Computed values

Formula & Case & Functional & Remark & Result \\
\hline
TiN (100), bare & reaction [C6H6N]* + Si2Cl6 → Cl* + [C6H6N]Si(SiCl3)Cl2 at a full inhibitor layer of aniline (bound by aniline → C6H6N* + ½ H2; 4.5 per nm²), surface cell area 1.78 nm², p = 10 Pa & transition-state theory on rev-vdW-DF2//r2SCAN+rVV10 & not checked against measurements; a higher saddle may lie on the way; with estimated vibrations & log10 of the probability of reaction per gas-surface collision at 400 °C -23.7 \\
amorphous HfO$_2$ with 6.7 OH/nm² & reaction C8H17S* + H* → OctSH at a full inhibitor layer of 1-octanethiol (bound by OctSH + OH* → C8H17S* + H2O; 4.2 per nm²), A = 1.19 nm² per cell & ωB97M-V//r2SCAN+rVV10 & r2SCAN+rVV10 missed its lab check on layers' densities and losses; one patch of a glass that a learned potential made & E$_a$ 0.73 eV; reaction energy with products adsorbed -0.28 eV; reaction energy to the separated products 1.45 eV; energy of desorption of the volatile product 1.73 eV \\
bare Rh(111) & reaction Hf(NMe2)4 → C8H23HfN4* + H* (by C-H scission; Hf(NMe2)4 = tetrakis(dimethylamido)hafnium) at a full inhibitor layer of aniline (bound by aniline → C6H6N* + ½ H2; 3.0 per nm²), 0.99 nm² cell & r2SCAN+rVV10 & not checked against measurements; r2SCAN+rVV10's magnetism here may be an artefact & E$_{TS}$ relative to the separated reactants -0.04 eV; activation barrier from the adsorbed state 1.08 eV; inhibitor-induced shift in transition-state energy (inhibited minus uninhibited surface, each at its best site) 3.60 eV \\
model Ru native oxide: disordered RuO$_2$ overlayer on Ru(0001), 3.8 OH per nm² & reaction O-H* + Hf(NEtMe)4 → O-Hf(NEtMe)3* + HNEtMe (Hf(NEtMe)4 = tetrakis(ethylmethylamido)hafnium), A = 1.57 nm² per cell & RPBE//r2SCAN+rVV10 & not checked against measurements; its electronic state is in doubt; one patch of a glass that a learned potential made & reaction energy to the adsorbed products, relative to the separated reactants 0.22 eV; reaction energy to the fully separated products, referenced to the separated reactants 0.13 eV; ΔE$_r$ for non-interacting reactants going to non-interacting products, with the surface annealed 0.25 eV; energy of desorption of the volatile product -0.09 eV \\
amorphous Si3N4 with 4.3 F and 4.3 NH per nm² & reaction Hf(MeCp)2Me(OMe) → Hf(MeCp)2(OMe)* + Me* (opening one of the surface's Si-N bonds; Hf(MeCp)2Me(OMe) = methoxo(methyl)bis(methylcyclopentadienyl)hafnium), 1.16 nm² cell, gas at 10 Pa & transition-state theory on r2SCAN+rVV10 & this method missed its lab check on sticking probabilities; its edge-sharing tetrahedra may be unusually reactive; one patch of a glass that a learned potential made; the saddle may be that of another motion; the slab has a lower form; with estimated vibrations & log10 of the first-order pre-exponential factor for reaction of the adsorbed species in s⁻¹ at 250 °C 10.7; log10[k(250 °C)/s⁻¹] for the adsorbed precursor state reacting -1.6 \\
bare Cu(111) & reaction [C6H6N]* + Ru(acac)2(CO)2 → acac* + [C6H6N]Ru(acac)(CO)2 (Ru(acac)2(CO)2 = bis(acetylacetonato)dicarbonylruthenium) at a full inhibitor layer of aniline (bound by aniline → C6H6N* + ½ H2; 5.4 per nm²), 1.48 nm² cell, gas at 10 Pa & transition-state theory on optB88-vdW//r2SCAN+rVV10 & not checked against measurements; a surface atom is drawn up, over an unknown barrier; from a constrained structure, not a true saddle; the final products' energy is unknown; with estimated vibrations & log10 of the site-normalised net rate (s⁻¹) at 150 °C, parallel reactions not considered -26.4; log10 of the site-normalised net rate (s⁻¹) at 250 °C, parallel reactions not considered -21.8; log10 of the site-normalised net rate (s⁻¹) at 350 °C, parallel reactions not considered -18.6 \\
bare (0001) face of ruthenium & reaction [C5H7O2]* + Ru(tmm)(CO)3 → [C5H7O2]Ru(tmm)(CO)2* + CO (Ru(tmm)(CO)3 = tricarbonyl(trimethylenemethane)ruthenium) at a full inhibitor layer of acetylacetone (enol) (bound by Hacac → C5H7O2* + ½ H2; 2.5 per nm²), less one molecule per cell,, surface cell area 1.57 nm², p = 10 Pa & transition-state theory on optB88-vdW//r2SCAN+rVV10 & not checked against measurements; a higher saddle may lie on the way; from a constrained structure, not a true saddle; the top may be a constrained point on the way into the layer; with estimated vibrations & log10[k(250 °C)/s⁻¹] for the adsorbed precursor state reacting 5.9 \\
bare (110) face of tungsten & MoCl5 adsorbed on a full inhibitor layer of 1-octanethiol (bound by OctSH → C8H17S* + ½ H2; 6.1 per nm²), less one molecule per cell,, surface cell area 1.48 nm², p = 10 Pa & transition-state theory on r2SCAN+rVV10 & not checked against measurements; it binds more strongly between the inhibitors; the adsorbed precursor is ionized, so this holds only at about one per cell; with estimated vibrations & log₁₀ of the equilibrium fractional surface coverage of the undissociated molecule at 400 °C, reactions excluded -4.4 \\